[PBEsol ΔSCF on r2SCAN+rVV10 geometries] clean α-Al₂O₃(0001) surface, surface Al atom (bonded to 3 O, and to C of the adsorbate; 0.4 Å above the adsorbate-free surface's top heavy atom; one of 3 alike) beside intact adsorbed AlMe3, coverage 0.73 × 10¹⁴ cm⁻² (remark: its lab check passed, but had no case like this; its calibration, in a metal, may not carry over; at best metastable, as a reacted form is lower): Al 2p3/2 binding energy (referenced to the vacuum level of the adsorbate-free surface, calibrated to one measured line) = 78.77 eV
[r2SCAN ΔSCF on r2SCAN+rVV10 geometries] bare RuAl(110), surface Al atom (bonded to 6 Ru and 4 Al, and to Ru of the adsorbate; 0.3 Å below the adsorbate-free surface's top heavy atom) beside intact adsorbed (benzene)(1,3-cyclohexadiene)ruthenium, coverage 1.00 per nm² (remark: its lab check passed, but had no case like this; partly dissociated, with a bond stretched by over 18%; its calibration, in a metal, may not carry over; at best metastable, as a reacted form is lower): Al 2p3/2 core-electron binding energy (CEBE) from EF on a scale anchored to one measured line = 71.47 eV
[r2SCAN ΔSCF on r2SCAN+rVV10 geometries] bare NiAl(110), surface Al atom (bonded to 6 Ni and 2 Al, and to Cl of the adsorbate; 0.2 Å above the adsorbate-free surface's top heavy atom; one of 4 alike) beside intact adsorbed WCl5, coverage 1.08 per nm² (remark: its lab check passed, but had no case like this; its calibration, in a metal, may not carry over; may include a change of magnetic state): Al 2p3/2 core-electron binding energy (CEBE) from EF on a scale anchored to one measured line = 72.87 eV
[HSE06 ΔSCF on r2SCAN+rVV10 geometries] clean AlN(101̄0) slab, surface Al atom (bonded to 3 N, and to N of the adsorbate; level with the adsorbate-free surface's top heavy atom) beside intact adsorbed pyridine, coverage 1.08 × 10¹⁴ cm⁻² (remark: its lab check passed, but had no case like this; its calibration, in a metal, may not carry over): Al 2p3/2 binding energy (referenced to the vacuum level of the adsorbate-free surface, calibrated to one measured line) = 77.86 eV